The neutral In vacancy (site 3 of 3) in In7Bi intermetallic (space group No. 187) (24-site supercell, μ_In at the In-rich limit) was studied in r2SCAN meta-GGA (remark: doubtful: it includes the strain energy of another functional's geometry), where its formation enthalpy equals 0.27 eV.
Within DFT (PBE), a neutral P-on-Al antisite (next to 4 P) in B3Al3P5As (space group No. 25) (vs. pure elements, 24 atoms/cell) is found to have a formation enthalpy of 2.54 eV.
The neutral O vacancy (next to 1 Si and 2 Sn) in SnSiO4 (space group No. 65) (+2% equibiaxial strain parallel to (001) ({001} of the underlying tetragonal lattice), 24-atom simulation cell, pure elements as reservoirs) was studied in r2SCAN meta-GGA (remark: doubtful: it includes the strain energy of another functional's geometry), where its formation enthalpy equals 4.03 eV.
Within DFT (PBE), a neutral In vacancy (site 2 of 2) in In2Ga5As7 (space group P1) (28-atom cell, from the pure elements) is found to have a formation enthalpy of 3.00 eV.